First-principles data

When a Si dangling bond (backed by three O) with P in place of the Si near the interface of SiO2 on the polar faces of 4H-SiC (4.6 Å into the amorphous SiO2 from interface 1, the Si face, (0001), of 4H-SiC against SiO2) is calculated with HISS (remark: one site in one model; the same calculation in HSE06 missed its lab check), the defect level (+1/0) above EV of 4H-SiC is 0.14 eV.